DFT results

Compound	Case	Functional	Remark	Result
nitrogen incorporated in place of oxygen in an amorphous InGaZnO4 network quenched at 270 kelvin per picosecond	at an O site with original Zn–O bonds of 1.87 and 1.98 Å and In–O bonds of 2.08 and 2.22 Å, EF at the CBM, referenced to ½N2 and ½O2	DD-PBE0	a learned potential made the glass; not checked against measurements, and a related check on crystals missed; a single hole may be bound too weakly; one site in one model	formation energy of the defect in the 0 charge state 4.98 eV
near-interface oxygen vacancy in a-Al2O3/a-InGaZn4O7	2.2 Å inside amorphous InGaZn4O7 from interface 1, site with 4 bonds to Zn, EF set at EV of amorphous InGaZn4O7, exchange with O2 molecules	HISS	one site in one model; not checked against measurements	formation energy, charge state +1 2.19 eV; formation energy, charge state 0 4.44 eV
cyclo[CCH2CH2CH(O)CHCH2CH2CH]* on Ru(0001)	-	rev-vdW-DF2	this method missed its lab check	reaction energy to form it from the gases H2O, CH4 and H2 6.35 eV
N_O defect in a-In-Ga-Zn-O with a cation ratio of In:Ga:Zn = 1:1:4	O site with Ga, Zn and In neighbors at 1.83, 1.98 and 2.05 Å in the pristine host, Fermi level at the CBM, relative to ½N2 and ½O2	DD-PBE0	a learned potential made the glass; not checked against measurements, and a related check on crystals missed; a single hole may be bound too weakly; one site in one model	formation energy of the defect in the 0 charge state 4.79 eV
chlorine interstitial (Cl_i) in amorphous Ga-Zn oxide with Ga:Zn = 2:1	at a site where it rests at charge -1 as a chloride ion, with Cl bonded to Ga at 2.36 Å, Fermi level at the conduction band minimum, against ½Cl2	DD-PBE0	a learned potential made the glass; not checked against measurements; one site in one model	formation energy of the defect in the -1 charge state -2.28 eV
SiH2CH3 adsorbed on Si-terminated ZrSi2(021) (axes c < a < b)	-	RPBE//rev-vdW-DF2	the same calculation in rev-vdW-DF2 missed its lab check	reaction energy to form it from the gases CH4, SiH4 and H2 -0.32 eV
SiH3SiH adsorbed on the Si-terminated (112) surface of tetragonal WSi2	-	r²SCAN+rVV10//rev-vdW-DF2	the same calculation in rev-vdW-DF2 missed its lab check	E_f (vs. SiH4(g), H2(g)) -0.91 eV
CHCCHCHCCHO* on W(110)	-	RPBE//rev-vdW-DF2	the same calculation in rev-vdW-DF2 missed its lab check	reaction energy to form it from the gases CH4, H2O and H2 5.71 eV